Calculated properties

formula & space group & theory & remark & formation energy [eV per atom] \\
\hline
ordered Mg$_{0.4}$Cd$_{0.6}$S$_{0.4}$Te$_{0.6}$ & Imm2 & r2SCAN+D3(BJ)-ATM & doubtful: it includes the strain energy of another functional's geometry & -0.87 \\
YAgTe$_2$ & C2/m & DFT-PBEsol & doubtful: it relaxed to a cell whose proportions differ from the given one's by over 8% & -0.91 \\